First-principles data

crystal & system & theory & remark & stable charge state q at EF = EV (Si0.75Ge0.25) [e] & thermodynamically stable charge state at EF = E_CBM in Si0.75Ge0.25 [e] \\
\hline
Si dangling bond (backed by three O) near the interface of nitrided SiO2 on Si0.75Ge0.25(110) strained to Si & 6.1 Å into the amorphous SiO2 from interface 1 & HSE06 hybrid DFT & one site in one model; shallow levels aren't counted & 1 & 0.00 \\